{"formula": "SrIrPdGaSn", "sg": "P4/nmm", "xc": "r²SCAN", "main component Vzz of the EFG tensor at Sn [×10²¹ V/m²]": -1.39, "Sn-site field-gradient asymmetry parameter": 0.00}
{"formula": "CePuPBr2", "sg": "P3m1", "xc": "r2SCAN+rVV10", "Ce spin moment magnitude (with SOC) [μB]": 0.92, "Pu spin moment magnitude (with SOC) [μB]": 4.71, "net spin magnetisation including spin-orbit coupling [μB per formula unit]": 4.34}
{"formula": "Zr2Ru5InB2", "sg": "P4/mbm", "xc": "r²SCAN", "elastic shear modulus [GPa]": 108, "elastic modulus [GPa]": 280, "Poisson's ratio": 0.30, "density ρ [g/cm3]": 9.80, "bulk modulus under hydrostatic loading [GPa]": 232, "A^U": 0.16}
{"formula": "Ca8As5Se", "sg": "I-4", "xc": "r2SCAN+rVV10", "main component Vzz of the EFG tensor at Se [×10²¹ V/m²]": 3.97, "Se-site field-gradient asymmetry parameter": 0.00}
{"formula": "Fr2LiVS4", "sg": "Fddd", "xc": "r2SCAN+rVV10", "average net Bader charge per Fr atom [e]": 0.84, "average net Bader charge per Li atom [e]": 0.87, "average net Bader charge per V atom [e]": 1.61, "average net Bader charge per S atom [e]": -1.04}
{"formula": "Y4Mo2Ga3C3", "sg": "C2/c", "xc": "r²SCAN", "minimum molybdenum–carbon bond distance d_min [Å]": 2.09, "minimum yttrium–carbon bond distance d_min [Å]": 2.47, "distance between nearest gallium atoms [Å]": 2.54}
{"formula": "Tl2NbSCl5", "sg": "I4mm", "xc": "r2SCAN+rVV10", "conduction-band density-of-states effective mass [mₑ]": 2.1, "CB effective density of states at 300 K [cm⁻³]": 7.5e+19, "spacing of the two lowest CBs [eV]": 0.34, "effective mass of holes [mₑ]": 0.94, "valence band DOS mass [mₑ]": 1.5, "effective density of states for holes at T = 300 K [cm⁻³]": 4.5e+19}
{"formula": "Ba2MgZn3Ga4", "sg": "P-4m2", "xc": "r²SCAN", "mean atoms-in-molecules (AIM) basin volume for Ba [Å3]": 26.7, "mean atoms-in-molecules (AIM) basin volume for Mg [Å3]": 8.1, "mean atoms-in-molecules (AIM) basin volume for Zn [Å3]": 20.8, "mean atoms-in-molecules (AIM) basin volume for Ga [Å3]": 26.1}